t-HfO2, Mn at the Hf position
functional: DD-RSH-CAM
remark: this charge state isn't settled
distance from the Mn atom to its nearest neighbour, O (charge +2): 1.70 Å
displacement of the Mn atom from the lattice site (charge +2): 0.50 Å
distance from the Mn atom to its nearest neighbour, O (charge 0): 1.86 Å
displacement of the Mn atom from the lattice site (charge 0): 0.39 Å
distance from the Mn atom to its nearest neighbour, O (charge -1): 1.90 Å
displacement of the Mn atom from the lattice site (charge -1): 0.32 Å